La2YCu3O6 (C2/m); DFT (PBEsol); Hill shear modulus 29.18 GPa; Hill Young's modulus E_H 80.75 GPa; ω_max(Γ) of the simulation cell 660.3 cm^-1; energy relative to the composition-weighted average of LaCuO₂ and YCuO₂ in their R-3m forms 7.951 meV/atom; Poisson's ratio ν_H in the Hill approximation 0.384; v_L (polycrystal) 5.352 km s⁻¹